First-principles data

an intermediate of the gas-phase ligand exchange Rh(C2H4)2(acac) + GeH4 → RhH(C2H4)2 + GeH3OC(CH3)(CHC(CH3)(O)), singlet, whose only reacting bonds are the old Rh-O and the new Rh-H; acac: acetylacetonate
functional: PW6B95-D3(BJ)//ωB97X-D3(BJ)
remark: not checked against measurements
enthalpy relative to the separated reactants at 298 K: 4.8 kJ mol⁻¹

dititanium nitride [P42/mnm, no. 136], vacancy-assisted Rh migration, Ti sublattice, paired with V_Ti, rich limits at the elemental references or the onset of spontaneous vacancy formation, other compounds not considered
functional: optB86b-vdW on r2SCAN geometries
remark: the same calculation in r2SCAN missed its lab check; diffusion in real samples may be far faster
Ea for diffusion, equilibrium cv, Ti-rich: 5.62 eV
Ea for diffusion, equilibrium cv, N-rich: 3.44 eV

α-aluminum(III) oxide [R-3c, no. 167], Zn at the Al position complexed with Zn at the Al position, charge state 0, S = 1, approximately Ci symmetry
functional: DFT-HSE06
remark: HSE06, which gave the structure, may spread the hole too far
total aluminum spin population: -0.03 electrons
total oxygen spin population: 1.90 electrons
total zinc spin population: 0.13 electrons

dissociation of adsorbed HI into adsorbed H and I on Si-terminated TaSi2(10-12) precovered with 7.9 Si per nm², A = 1.53 nm²
functional: RPBE//rev-vdW-DF2
remark: the surface itself rearranges
reverse Ea relative to isolated adsorbed products: 1.16 eV

cubic diindium trioxide, F interstitial complexed with Mg at the In position, charge -1, spin 1/2, on the In site with 6 O at a mean 2.18 Å, about C1 symmetry, nucleus: O with 3 In at 2.12 to 2.18 Å and 1 Mg at 2.19 Å, 2.61 Å from the atom with the most spin
functional: DFT-HSE06
remark: a lower, rearranged state exists
p-projected spin magnetization within the atom's PAW sphere: 0.059 electrons

Ta self-diffusion along the Σ7 (321)[-111] symmetric tilt grain boundary in bcc Ta
functional: RPBE
remark: the same calculation in r2SCAN missed its lab check
tantalum vacancy migration barrier in the [-111] direction: 0.83 eV
tantalum vacancy migration barrier in the [1-45] direction: 1.10 eV

anatase TiO2 (I41/amd) with Ce on 6.25% of the Ti sites (1.8×10²¹ cm⁻³), periodic array of neutral dopants, at the undoped r2SCAN lattice, no spin-orbit coupling
functional: LAK on r2SCAN geometries
remark: not checked against measurements; other states lie between the host-like edges
theoretical HOMO–LUMO gap of the doped supercell over the sampled k-points: 2.714 eV

ruthenocene adsorbed on clean InAs(110), molecular adsorbate, areal density 0.64 nm⁻²
functional: ωB97M-V//r2SCAN+rVV10
remark: the same calculation in r2SCAN+rVV10 missed its lab check
E_ads (negative for stable adsorption): -0.84 eV

otherwise hydrogen-terminated Si(110) surface, band of the bend of SiH bonded to three Si (2 modes per cell) beside the reacting site before the step SbH3(g) → SbH2* + H* (at two bonded surface atoms (bare Si and bare Si)), simulation cell of 1.3 nm²
functional: r2SCAN+rVV10
ν̃_harm of the band's lowest-wavenumber component: 615 cm-1
harmonic wavenumber of the highest mode in the band: 631 cm-1

NH2 adsorbed on TiN(111) terminated by a complete F layer on the sites of the next N layer, molecular adsorbate, areal density 1.08 nm⁻²
functional: r2SCAN+rVV10
remark: an idealized termination; a bond of the surface opens
surface deformation energy: 2.49 eV
ΔE_def of the adsorbate: 0.01 eV
interaction energy of adsorbate and substrate frozen in their adsorbed geometries: -4.58 eV
E_ads,nl (nonlocal dispersion part of the adsorption energy): -0.19 eV
adsorption-induced change in zero-point energy: 0.16 eV
highest-frequency harmonic mode of the adsorbate: 3450 cm-1

CHNCH adsorbate on Pt(111)
functional: r2SCAN+rVV10//rev-vdW-DF2
remark: the same calculation in rev-vdW-DF2 missed its lab check
ΔEf (vs. CH4(g), NH3(g), H2(g)): 3.17 eV

zinc blende gallium monoarsenide, N at the As position complexed with Mg at the Ga position, charge -1, atom: N with 3 Ga at 2.02 Å and 1 Mg at 2.12 Å, part of the defect
functional: HSE06 ΔSCF on r2SCAN geometries
remark: such values missed their lab check; one k-point can split like atoms by about 0.3 eV
N 1s binding energy minus that of nitrogen substituting for arsenic in charge state 0: -0.68 eV

amorphous SiO2 with 4.1 Si-CH3 per nm², one impact of a neutral 25 eV Xe atom, incident along the normal, aimed at a point 0.1 Å from the highest Si atom, on a line that passes 1.28 Å from H 1.7 Å above the top and 1.40 Å from C 0.8 Å above the top, slab at 0 K, depths below the host's highest atom, negative above it
functional: r2SCAN molecular dynamics
remark: the total energy wasn't well conserved; one trajectory, not a mean; a learned potential made the glass
total kinetic energy of the slab atoms after 64.3 fs: 5.13 eV
total kinetic energy of the slab atoms after 74.8 fs: 9.17 eV
total kinetic energy of the slab atoms after 155.8 fs: 9.39 eV
total kinetic energy of the slab atoms after 236.5 fs: 7.86 eV
total kinetic energy of the slab atoms after 357.6 fs: 9.07 eV
total kinetic energy of the slab atoms after 438.6 fs: 7.25 eV

Li-Si codoped zincblende GaN with 4.17% and 8.33% of the cations replaced, respectively, fully relaxed Ga42Si4Li2N48 supercell, one special quasi-random structure
functional: r2SCAN+rVV10
remark: not checked against measurements
unit-cell dimension a: 4.462 angstrom

CoF* -> Co* + F* on Co/Si-terminated CoSi2 (110)
functional: rev-vdW-DF2
cobalt-fluorine distance in the activated complex (bond being broken): 1.88 angstrom
abs(ν_imag) at the TS, rigid slab: 144 cm-1
net Bader charge on the adsorbate in the activated complex: -0.62 e
ZPE correction to the forward barrier: 0.00 eV

Si2N2O [Cmc21], P on Si's site next to P on Si's site, charge -1, spin 1/2, about C1 symmetry, nucleus: O with 1 P at 1.62 Å and 1 Si at 1.64 Å, 1.62 Å from the atom with the most spin
functional: DFT-HSE06
remark: this charge is never the stable one
p-projected spin magnetization within the atom's PAW sphere: 0.059 electrons